Task: estimate the GGA-PBE result for a sheet of Zn3SiGe2Cl18 (remark: doubtful: the cell and its end members may not have kept one structure).
Answer: enthalpy of mixing from the two-dimensional end members ZnGeCl<sub>6</sub> and ZnSiCl<sub>6</sub> of the same structure type 0.039 meV/atom